monoclinic Rb3BP2 (space group C2/c) by r2SCAN+rVV10 -> average partial charge on rubidium by Bader partitioning 0.77 e, average partial charge on boron by Bader partitioning -1.14 e, average partial charge on phosphorus by Bader partitioning -0.58 e
Mg8In2Ga3 (space group Cmmm) by r2SCAN -> average partial charge on magnesium by Bader partitioning 1.44 e, average partial charge on indium by Bader partitioning -2.63 e, average partial charge on gallium by Bader partitioning -2.10 e
YCuZn (space group C2/m) by r2SCAN -> average partial charge on yttrium by Bader partitioning 1.62 e, average partial charge on copper by Bader partitioning -0.94 e, average partial charge on zinc by Bader partitioning -0.68 e
orthorhombic LaNi3Ir2 (space group Cmmm) by r2SCAN -> average partial charge on lanthanum by Bader partitioning 1.60 e, average partial charge on nickel by Bader partitioning -0.05 e, average partial charge on iridium by Bader partitioning -0.73 e
rhombohedral Ba3Pt8Ga (space group R3m) by r2SCAN -> average partial charge on barium by Bader partitioning 1.27 e, average partial charge on platinum by Bader partitioning -0.54 e, average partial charge on gallium by Bader partitioning 0.50 e
rhombohedral LaPt2In (space group R-3m) by r2SCAN -> average partial charge on lanthanum by Bader partitioning 1.66 e, average partial charge on platinum by Bader partitioning -1.15 e, average partial charge on indium by Bader partitioning 0.64 e
tetragonal ScNb4C4 (space group I4/m) by r2SCAN -> average partial charge on scandium by Bader partitioning 1.57 e, average partial charge on niobium by Bader partitioning 1.52 e, average partial charge on carbon by Bader partitioning -1.91 e
hexagonal Hg3InAsSCl4 (space group P63mc) by r2SCAN+rVV10 -> average partial charge on mercury by Bader partitioning 0.37 e, average partial charge on indium by Bader partitioning 1.67 e, average partial charge on arsenic by Bader partitioning 0.19 e, average partial charge on sulfur by Bader partitioning -0.49 e, average partial charge on chlorine by Bader partitioning -0.62 e
cubic Hg3S2F2 (space group I213) by r2SCAN -> average partial charge on mercury by Bader partitioning 0.80 e, average partial charge on sulfur by Bader partitioning -0.42 e, average partial charge on fluorine by Bader partitioning -0.78 e
Zr5Si2As2 (space group Cmce) by r2SCAN -> average partial charge on zirconium by Bader partitioning 1.36 e, average partial charge on silicon by Bader partitioning -1.68 e, average partial charge on arsenic by Bader partitioning -1.71 e
orthorhombic Sr(AsF3)(AsF6)2 (space group P212121) by r2SCAN -> average partial charge on strontium by Bader partitioning 1.80 e, average partial charge on arsenic by Bader partitioning 2.89 e, average partial charge on fluorine by Bader partitioning -0.70 e
triclinic BaAs2Te2Se6 (space group P-1) by r2SCAN+rVV10 -> average partial charge on barium by Bader partitioning 1.50 e, average partial charge on arsenic by Bader partitioning 0.54 e, average partial charge on tellurium by Bader partitioning 0.42 e, average partial charge on selenium by Bader partitioning -0.57 e